Formula & Case & Method & Remark & Mean tilt of the tails from the surface normal [degrees] \\
\hline
bare rutile TiO2(110) & ordered monolayer of the thiol C7H8S (R-SH → RS* + H*, R = benzyl, H* on a surface anion), 2-molecule cell, 3.49 molecules/nm² & rev-vdW-DF2 & this kind of calculation missed its lab check; sensitive to the slab's thickness; such tilts were far too large; protons moved, so the layer isn't quite the equation's product & 36 \\
bare AlN(10-10) & ordered monolayer of the alcohol C12H26O (R-OH → RO* + H*, R = dodecyl, H* on a surface anion), 4.32 molecules per nm², 2 per cell & rev-vdW-DF2 & this kind of calculation missed its lab check; such tilts were far too large & 43 \\